Calculated properties

Within harmonic transition-state theory on rev-vdW-DF2, the reaction HCOO* → CO2* + H* on Ru(0001) (remark: this method missed its lab check on barriers) is found to have a log10 k_fwd (s⁻¹) at 200 °C of 6.8, a log10 k_fwd (s⁻¹) at 300 °C of 7.8, a log10 k_fwd (s⁻¹) at 400 °C of 8.6 and a log10 of the site-normalized backward rate constant in s⁻¹ at unit coverages, 300 °C of 8.3.

the step in which adsorbed N2H4 and adsorbed O react to give adsorbed NH2NH and adsorbed OH on Mo(321) was studied in harmonic transition-state theory on optB88-vdW//rev-vdW-DF2 (remark: the same calculation in rev-vdW-DF2 missed its lab check on barriers; the barrier may be too low, as DFT didn't follow the whole path), where its log10 of the forward reaction rate per site in s⁻¹ at unit coverages and 200 °C equals 9.0, its log10 of the forward reaction rate per site in s⁻¹ at unit coverages and 300 °C equals 9.6, its log10 of the forward reaction rate per site in s⁻¹ at unit coverages and 400 °C equals 10.0 and its log10 of the site-normalized backward rate constant in s⁻¹ at unit coverages, 300 °C equals 6.3.